{"formula": "RuNbO4", "sg": "Cmmm", "case": "+1.6% uniaxial strain along [100]", "xc": "AM05", "DOS within ~0.2 eV of E_F [states/eV per atom]": 0.577, "spin polarization near E_F [%]": -37.60, "max. atomic spin moment m_s [Bohr magnetons]": 0.765}
{"formula": "PtRh₃CuAl₃", "sg": "P4mm, no. 99", "xc": "DFT-PBE", "DOS within ~0.2 eV of E_F [states/eV per atom]": 0.238}
{"formula": "NaAgSn", "sg": "P63/mmc", "case": "on the lattice of NaCuSn", "xc": "RPBE", "DOS within ~0.2 eV of E_F [states/eV per atom]": 0.354}
{"formula": "ThCo₂Ge₂", "sg": "P4/nmm, no. 129", "case": "NSP calculation", "xc": "DFT-r2SCAN", "DOS within ~0.2 eV of E_F [states/eV per atom]": 0.786, "E − E(FM start) [meV per Co atom]": 28.81}